Computed values

GeSb₂SeTe₃, isolated sheet, +4% in-plane biaxial strain by HSE06@PBE -> calculated direct gap E_g,dir 1.086 eV
YBe₂N₂Cl [P-6m2, No. 187], under biaxial strain of +0.8% in the (0001) plane by HSE06@PBE -> calculated direct gap E_g,dir 3.066 eV